Computed values

transition-state theory on rev-vdW-DF2//r²SCAN+rVV10 predicts that the reaction HfCp(NMe2)3 → C11H22HfN3* + H* (by C-H scission; HfCp(NMe2)3 = (cyclopentadienyl)tris(dimethylamido)hafnium) at a full inhibitor layer of trimethoxy(phenyl)silane (bound by SiPh(OMe)3 → SiC9H13O3* + ½ H2; 1.3 per nm²) on bare W(110) (1.48 nm² cell, gas at 10 Pa) (remark: not checked against measurements; other bonds change too; with estimated vibrations) has a log10 of the backward rate constant (s⁻¹) at 250 °C of 0.5.
transition-state theory on optB88-vdW//r²SCAN+rVV10 gives the reaction Ru(tmm)(CO)3 → Ru(tmm)(CO)2* + CO* (Ru(tmm)(CO)3 = tricarbonyl(trimethylenemethane)ruthenium) at a full inhibitor layer of benzenethiol (bound by PhSH → C6H5S* + ½ H2; 2.8 per nm²), less one molecule per cell, on bare TiN(100) surface (1.78 nm² supercell, gas pressure 10 Pa) (remark: not checked against measurements; a spectator ligand has slipped on or left its metal; an unconfirmed saddle; with estimated vibrations) a log10 of the backward rate constant (s⁻¹) at 250 °C of -0.4.